Calculated properties

At the DFT (PBEsol) level, orthorhombic Zn4SSe2Te (Pmm2) (at 4 gigapascals) shows a lattice parameter along the a axis of 3.946 angstrom, a b-axis length of 7.908 angstrom, a c lattice constant of 5.536 angstrom, a calculated density of 5.566 g/cm³, a mean nearest-neighbour (NN) spacing of 2.364 angstrom and a minimum first-shell coordination distance d_min of Se of 2.398 angstrom.
According to N12-SX, triclinic C10H8Br2Cl2N2Pt (P-1) has a computed E_g^dir of 3.089 eV.
At the HSE06 hybrid DFT level, orthorhombic Hf3Pb2CaO9 (Cmmm) (at 4.5 gigapascals) shows a computed E_g^dir of 4.307 eV.
According to HSE06+D3(BJ), triclinic C8H22N2O20 (P-1) (at 1.5 gigapascals) (remark: doubtful: the cell's symmetry or starting geometry may have kept it from a lower structure) has an electron effective mass of 7.10 m0.
At the GLLB-SC level, triclinic C14H14N4O4 (P-1) (at 4 gigapascals) shows an electron effective mass of 2.26 m0.
At the PET-OMat-S (machine-learned potential) level, Mg2Be3SSe4 (R3m) shows a formation energy of -0.92 eV/atom.
At the r2SCAN meta-GGA level, monoclinic Al4Ga2P5As (Cm) (remark: doubtful) shows an electron effective mass of 0.33 m0.
According to N12-SX, tetragonal Ag5ZrMg4 (P4/mmm) has a computed energy band gap of 0.00 eV.
According to HSE06 hybrid DFT, orthorhombic ordered Cd0.75Hg0.25Te (Fmm2) (+0.75% uniaxial deformation along [110]) has a lattice parameter along the a axis of 9.279 angstrom, a b-axis length of 9.344 angstrom, a c lattice constant of 13.08 angstrom, a calculated density of 6.141 g/cm³, a mean nearest-neighbour (NN) spacing of 2.843 angstrom and a minimum first-shell coordination distance d_min of Cd of 2.842 angstrom.
At the r2SCAN meta-GGA level, triclinic C12H14N4O6Zn (P-1) shows a computed E_g^dir of 2.798 eV.
According to B3LYP, rhombohedral Mg6S5Te (R3) has a computed E_g^dir of 4.115 eV.
At the DFT (PBEsol) level, TiNbGaC (P-6m2) shows a formation energy of -0.76 eV/atom.